Calculated properties

At the B2GP-PLYP-D3(BJ)//ωB97X-D3(BJ) level, the gas-phase dissociation SnCl2(NHMe2) → SnCl(NHMe2) + Cl (remark: not checked against measurements) shows a BDE(0 K) of 4.15 eV.

According to r2SCAN-D4//ωB97X-D3(BJ), the gas-phase dissociation SnF2Cl → SnFCl + F (remark: not checked against measurements) has a BDE(0 K) of 2.94 eV.